HSE06 gives Cd1 Hf1 Pd2 (Fm3̄m) a bulk modulus of 147 GPa.

r²SCAN predicts that Co1 Mo1 Ti1 W1 (Imm2) (+0.5% [010] uniaxial strain) has a net moment of 0.36 μB per atom.

PBEsol predicts that Sb2S2Se (Immm) has a volume of 26.4 Å³ per atom.

r²SCAN predicts that Ge4 Sc2 Y1 (Immm) has a density of states within about 0.2 eV of the Fermi level of 0.342 states/eV per atom.